Simulation summary

| Formula | Space group | System | measured | Theory | Calculated energy gap [eV] |
|---|---|---|---|---|---|
| AlAu₂(1 0 0) surface | Pnma | 10.2 Å film | bulk AlAu2 (phase not stated): band gap 0 eV (metallic, no gap) | HSE06 hybrid DFT | 0.00 |